crystal & space group & theory & result \\
\hline
La2Ga3Al3 intermetallic & P-6m2 & r2SCAN & Bader partial charge averaged over La sites 1.32 e; Bader partial charge averaged over Ga sites -0.93 e; Bader partial charge averaged over Al sites 0.05 e \\
TiW2AlC2 & P63/mmc & r2SCAN & Bader partial charge averaged over Ti sites 1.75 e; Bader partial charge averaged over W sites 0.38 e; Bader partial charge averaged over Al sites 0.86 e; Bader partial charge averaged over C sites -1.69 e \\
Mg2Ag8Au intermetallic & C2/m & r2SCAN & Bader partial charge averaged over Mg sites 1.55 e; Bader partial charge averaged over Ag sites -0.34 e; Bader partial charge averaged over Au sites -0.40 e \\
Bi24V2O41 & P222 & r2SCAN & Bader partial charge averaged over Bi sites 1.89 e; Bader partial charge averaged over V sites 2.21 e; Bader partial charge averaged over O sites -1.22 e \\
barium tin phosphide (Ba5Sn2P6) & Pbam & r2SCAN+rVV10 & Bader partial charge averaged over Ba sites 1.35 e; Bader partial charge averaged over Sn sites 0.80 e; Bader partial charge averaged over P sites -1.39 e \\
HfRuGe & P-62m & r2SCAN & Bader partial charge averaged over Hf sites 1.69 e; Bader partial charge averaged over Ru sites -0.84 e; Bader partial charge averaged over Ge sites -0.85 e \\
Cu2YAs2O4Te2 & C2/m & r2SCAN & Bader partial charge averaged over Y sites 2.33 e; Bader partial charge averaged over Cu sites 0.23 e; Bader partial charge averaged over As sites 1.53 e; Bader partial charge averaged over O sites -1.29 e; Bader partial charge averaged over Te sites -0.33 e \\
defect chalcopyrite cadmium gallium telluride & - & r2SCAN+rVV10 & Bader partial charge averaged over Cd sites 0.57 e; Bader partial charge averaged over Ga sites 0.69 e; Bader partial charge averaged over Te sites -0.49 e \\
Ti6Fe5Cu intermetallic & Immm & r2SCAN & Bader partial charge averaged over Ti sites 1.22 e; Bader partial charge averaged over Fe sites -1.24 e; Bader partial charge averaged over Cu sites -1.14 e \\
Zr2WPt intermetallic & P4/mmm & r2SCAN & Bader partial charge averaged over Zr sites 1.43 e; Bader partial charge averaged over W sites -1.21 e; Bader partial charge averaged over Pt sites -1.65 e \\
K2U2MoO10 & P21/c & r2SCAN & Bader partial charge averaged over K sites 0.90 e; Bader partial charge averaged over U sites 3.03 e; Bader partial charge averaged over Mo sites 2.72 e; Bader partial charge averaged over O sites -1.06 e \\
cubic strontium nickelate & - & r2SCAN+U & Bader partial charge averaged over Sr sites 1.63 e; Bader partial charge averaged over Ni sites 1.51 e; Bader partial charge averaged over O sites -1.05 e \\
lanthanum platinum zinc antimonide (La2Pt4ZnSb3) & P-4m2 & r2SCAN & Bader partial charge averaged over La sites 1.65 e; Bader partial charge averaged over Pt sites -1.14 e; Bader partial charge averaged over Zn sites 0.38 e; Bader partial charge averaged over Sb sites 0.30 e \\
Y2Pt3GaSn4 intermetallic & P-4m2 & r2SCAN & Bader partial charge averaged over Y sites 1.77 e; Bader partial charge averaged over Pt sites -1.53 e; Bader partial charge averaged over Ga sites 0.05 e; Bader partial charge averaged over Sn sites 0.25 e \\
Sc3Cu2In4 intermetallic & C2/m & r2SCAN & Bader partial charge averaged over Sc sites 1.41 e; Bader partial charge averaged over Cu sites -0.71 e; Bader partial charge averaged over In sites -0.70 e \\
yttrium tin carbide (Y10Sn4C3) & I4/mmm & r2SCAN & Bader partial charge averaged over Y sites 1.61 e; Bader partial charge averaged over Sn sites -2.25 e; Bader partial charge averaged over C sites -2.36 e \\